* dimer-reconstructed Si(100)-(2×1) surface with each dimer atom capped by one F, etch step (*Si)2GeF2 + HF(g) → (*Si)GeF3 + *SiH (HF breaking the Ge-Si back bond; once the site has reacted with 1 F2; Ge in place of the reacting Si atom), simulation cell with a 1.18 nm² cross-section parallel to the surface: r²SCAN+rVV10 (remark: not checked against measurements) E_ads before reaction (negative = bound) -0.39 eV, ΔE from the separated reactants to the product -0.31 eV
* α-cristobalite SiO2(101) with 4.9 single silanols per nm², etch step (*O)SiF3 + CF4(g) → *OCF3 + SiF4(g) (CF4 breaking the last Si-O back bond; once the site has reacted with 2 HF), 1.63 nm² cell: HSE06-D3(BJ)//r²SCAN+rVV10 with a ωB97M-V cluster correction (remark: not checked against measurements) adsorption energy E_ads before reaction (negative = exothermic) -0.18 eV, E_rxn (non-interacting products minus non-interacting reactants) 0.03 eV, energy of the adsorbed products relative to the separated reactants -0.10 eV, desorption energy E_des of the volatile product 0.13 eV
* H-covered Ge(110), reaction SnCl4(g) + H* → SnCl3* + HCl(g) (exchange with a surface group; the two bonds swap partners) at a surface Ge atom, 1.36 nm² cell: HSE06-D3(BJ)//r²SCAN+rVV10 with a ωB97M-V cluster correction (remark: not checked against measurements) E_ads before reaction (negative = bound) -0.46 eV, reaction energy with both reactants and products at infinite separation -0.44 eV, reaction energy ΔE, separated reactants → adsorbed products (before desorption) -0.69 eV, desorption energy E_des (gaseous product) 0.25 eV
* otherwise H-passivated Si(001)-2×1 surface, reaction SiH3CH3(g) → SiH2CH3* + H* (dissociative adsorption) at the two atoms of one dimer (bare Ge and bare Ge), cell cross-section 2.36 nm² parallel to the surface: ωB97M-V//r²SCAN+rVV10 (remark: not checked against measurements) E_ads before reaction (negative = bound) -0.53 eV, ΔE_rxn from the separated reactants to the product -2.00 eV
* H-covered 4H-SiC(000-1) with bilayer steps, reaction SiCl2(g) + H* → SiHCl2* (insertion in a surface bond) at a surface Si atom at a step's edge, 2.62 nm² cell: rev-vdW-DF2//r²SCAN+rVV10 (remark: not checked against measurements) E_ads before reaction (negative = bound) -0.70 eV, ΔE_rxn from the separated reactants to the product -1.43 eV